Computed values

compound; case; theory; remark; initial-state In 1s core-level shift (CLS) from the mean In binding energy in the defect-free film [eV]; change in the atom's initial-state In 1s binding energy on introducing the defect [eV]
amorphous In-Ga-Zn-O (In:Ga:Zn = 5:1:3); "In atom (bonded to 6 O; 3.49 Å from the defect) at interstitial H (charge -1; as H on metal; nearest metals In at 1.9 Å, In at 2.1 Å, Ga at 2.2 Å, Zn at 3.0 Å and Zn at 3.1 Å)"; r2SCAN; "not checked against measurements; a learned potential made the glass; usually not the lowest form at this charge; without the cell's charged background, about 0.2 eV higher per unit of positive charge; with the core hole its sign may differ"; -0.17; 0.08
a-InGaZnO4 (low density, 5.53 g/cc); "In atom (bonded to 5 O; to 6 O without the defect; 2.58 Å from the defect) at an O vacancy holding two H (charge +2; as one H on metal and a hydroxyl; the missing O was bonded to 2 In, 1 Ga and 1 Zn; nearest metals Ga at 1.7 Å, Zn at 2.0 Å, In at 2.6 Å, In at 2.9 Å and Ga at 3.1 Å)"; r2SCAN; "not checked against measurements; a learned potential made the glass; without the cell's charged background, about 0.2 eV higher per unit of positive charge; with the core hole its sign may differ"; 0.44; 0.26